crystal  space group  method  ω_log (with SOC) [meV]  London magnetic penetration depth of the defect-free crystal with spin-orbit coupling (SOC) [nm]  intrinsic coherence length ξ0 (SOC included) [nm]  Fermi-surface variation of the superconducting energy gap Δ, spin-orbit interaction included [%]  λ × mean-squared phonon energy with spin-orbit interaction [meV²]
NiAs-type RhBi  No. 194  DFT (PBEsol)  8.3  48  97  52  125